Calculated properties

Compound	Case	Functional	Remark	Result
zircon (ZrSiO<sub>4</sub>)	lanthanum–vacancy complex (La<sub>Zr</sub>–V<sub>O</sub>), charge +2, spin 1/2, about C1 symmetry	r2SCAN on HSE06 geometries	the defect's images may have set the spin's place	combined contribution of all lanthanum atoms to the net spin magnetisation 0.01 electrons; combined contribution of all oxygen atoms to the net spin magnetisation 1.03 electrons; combined contribution of all silicon atoms to the net spin magnetisation -0.01 electrons; combined contribution of all zirconium atoms to the net spin magnetisation -0.02 electrons
hexagonal lanthanum oxide	zirconium substituting for lanthanum, charge 0, spin 1/2, about Cs symmetry	PBEsol on HSE06 geometries	this charge is never the stable one	combined contribution of all lanthanum atoms to the net spin magnetisation 0.34 electrons; combined contribution of all oxygen atoms to the net spin magnetisation 0.41 electrons; combined contribution of all zirconium atoms to the net spin magnetisation 0.25 electrons